| Compound | System | Theory | Remark | Cu-O bond length within the adsorbate [Å] | Longest C-F bond length within the adsorbate [Å] |
|---|---|---|---|---|---|
| Cu(hfac)(cod) adsorbed on Al-terminated θ-CuAl2(001) precovered with 1.6 hfac per nm² | 1.83 nm² cell, cod: 1,5-cyclooctadiene, hfac: hexafluoroacetylacetonate | rev-vdW-DF2 | the surface itself rearranges; the layer rearranges into a higher form than its reference, and a lower one may exist; an adsorbed state may be short-lived; it may split as it lands | 2.20 | 1.38 |